Calculated properties

formula, system, theory, remark, result
amorphous Al₂O₃ surface with an OH density of 7.2 nm⁻², "reaction O-H* + Mo(NtBu)2(NMe2)2 → O-Mo(NtBu)2(NMe2)* + HNMe2 (Mo(NtBu)2(NMe2)2 = bis(tert-butylimido)bis(dimethylamido)molybdenum) at a full inhibitor layer of (dimethylamino)trimethylsilane (bound by SiMe3(NMe2) + H* → SiC3H9* + C2H7N; 2.7 per nm²), in-plane cell area 1.11 nm², pressure of the gas 10 Pa", transition-state theory on r2SCAN+rVV10, not checked against measurements; crowded by its periodic images; one patch of a glass that a learned potential made; the slab has a lower form; with estimated vibrations, "log10 of the net rate per site in s⁻¹ at 150 °C, ignoring competing reactions -30.3; log10 of the net rate per site in s⁻¹ at 250 °C, ignoring competing reactions -25.6; log10 of the net rate per site in s⁻¹ at 350 °C, ignoring competing reactions -22.4"
amorphous SiO₂ surface with an OH density of 4.1 nm⁻², "reaction O-H* + Mo(C6H6)2 → O-Mo(C6H6)(C6H6·H)* at a full inhibitor layer of bis(dimethylamino)dimethylsilane (bound by SiMe2(NMe2)2 + H* → SiC4H12N* + C2H7N; 2.1 per nm²), less one molecule per cell,, in-plane cell area 1.45 nm², pressure of the gas 10 Pa", transition-state theory on r2SCAN+rVV10, "not checked against measurements; a spectator ligand has slipped on or left its metal; a structure isn't fully relaxed; one patch of a glass that a learned potential made; the product can fall back, so it assumes a further step that takes 1 s; the reference layer relaxed to a lower form; the slab has a lower form; with estimated vibrations", "log10 of the net rate per site in s⁻¹ at 150 °C, ignoring competing reactions -15.4; log10 of the net rate per site in s⁻¹ at 250 °C, ignoring competing reactions -12.6; log10 of the net rate per site in s⁻¹ at 350 °C, ignoring competing reactions -11.8"
"Ru (0001), bare", "reaction HfCp(NMe2)3 → C11H22HfN3* + H* (by C-H scission; HfCp(NMe2)3 = (cyclopentadienyl)tris(dimethylamido)hafnium) at a full inhibitor layer of butanal (bound by butanal → C4H7O* + ½ H2; 3.8 per nm²), less one molecule per cell,, in-plane cell area 1.57 nm², pressure of the gas 10 Pa", transition-state theory on r2SCAN+rVV10, not checked against measurements; assumes that the H is carried off; with estimated vibrations, "log10 of the net rate per site in s⁻¹ at 150 °C, ignoring competing reactions 0.8; log10 of the net rate per site in s⁻¹ at 250 °C, ignoring competing reactions -0.7; log10 of the net rate per site in s⁻¹ at 350 °C, ignoring competing reactions -1.7"
"NH₂/NH-terminated amorphous Si₃N₄ (4.3 NH₂/nm², 4.3 NH/nm²)", "reaction N-H* + benzaldehyde → N-(benzaldehyde·H)*, in-plane cell area 1.16 nm², pressure of the gas 10 Pa", transition-state theory on HSE06-D3(BJ)//r2SCAN+rVV10, "r2SCAN+rVV10 missed its lab check on sticking probabilities; its edge-sharing tetrahedra may be unusually reactive; one patch of a glass that a learned potential made; the product can fall back, so it assumes a further step that takes 1 s; the slab has a lower form", "log10 of the net rate per site in s⁻¹ at 150 °C, ignoring competing reactions -4.5; log10 of the net rate per site in s⁻¹ at 250 °C, ignoring competing reactions -4.8; log10 of the net rate per site in s⁻¹ at 350 °C, ignoring competing reactions -6.3; log10 of the net rate per site in s⁻¹ at 450 °C, ignoring competing reactions -7.5"
"W (110), bare", "reaction SiH3(NiPr2) → SiH2(NiPr2)* + H* (SiH3(NiPr2) = (diisopropylamino)silane), in-plane cell area 1.13 nm², pressure of the gas 10 Pa", transition-state theory on r2SCAN+rVV10, this method missed its lab check on sticking probabilities; an upper limit; no saddle was found; other bonds change too, "log10 of the net rate per site in s⁻¹ at 150 °C, ignoring competing reactions 4.3; log10 of the net rate per site in s⁻¹ at 250 °C, ignoring competing reactions 4.3; log10 of the net rate per site in s⁻¹ at 350 °C, ignoring competing reactions 4.3; log10 of the net rate per site in s⁻¹ at 450 °C, ignoring competing reactions 4.2"
"disordered RuO2 layer on Ru(0001), with 3.8 OH per nm² (a model of ruthenium's native oxide)", "reaction Ru(tmm)(CO)3 → Ru(tmm)(CO)2* + CO (Ru(tmm)(CO)3 = tricarbonyl(trimethylenemethane)ruthenium) at a full inhibitor layer of butanethiol (bound by BuSH + OH* → C4H9S* + H2O; 3.8 per nm²), 1.57 nm² cell, gas at 10 Pa", transition-state theory on optB88-vdW//r2SCAN+rVV10, "not checked against measurements; a higher saddle may lie on the way; from a constrained structure, not a true saddle; its electronic state is in doubt; one patch of a glass that a learned potential made; other bonds change too; the true top may be higher; with estimated vibrations", "log10 of the net rate per site in s⁻¹ at 150 °C, ignoring competing reactions -29.8; log10 of the net rate per site in s⁻¹ at 250 °C, ignoring competing reactions -24.4; log10 of the net rate per site in s⁻¹ at 350 °C, ignoring competing reactions -20.6"
TiN(100) (clean surface), "reaction Mo(C6H6)2 → C12H11Mo* + H* (by C-H scission, with the H going to the surface's N), in-plane cell area 1.16 nm², pressure of the gas 10 Pa", transition-state theory on rev-vdW-DF2//r2SCAN+rVV10, "this method missed its lab check on sticking probabilities; a structure isn't fully relaxed; the product can fall back, so it assumes a further step that takes 1 s; with estimated vibrations", "log10 of the net rate per site in s⁻¹ at 150 °C, ignoring competing reactions -16.0; log10 of the net rate per site in s⁻¹ at 250 °C, ignoring competing reactions -15.5; log10 of the net rate per site in s⁻¹ at 350 °C, ignoring competing reactions -15.1; log10 of the net rate per site in s⁻¹ at 450 °C, ignoring competing reactions -14.8"
amorphous Ta₂O₅ surface with an OH density of 4.7 nm⁻², "reaction [C4H9S]* + MoO2Cl2 → Cl* + [C4H9S]MoO2Cl at a full inhibitor layer of butanethiol (bound by BuSH + OH* → C4H9S* + H2O; 3.1 per nm²), in-plane cell area 1.27 nm², pressure of the gas 10 Pa", transition-state theory on ωB97M-V//r2SCAN+rVV10, not checked against measurements; an unconfirmed saddle; one patch of a glass that a learned potential made; the slab has a lower form; with estimated vibrations, "log10 of the net rate per site in s⁻¹ at 250 °C, ignoring competing reactions 2.1; log10 of the net rate per site in s⁻¹ at 400 °C, ignoring competing reactions 1.3; log10 of the net rate per site in s⁻¹ at 550 °C, ignoring competing reactions 0.7"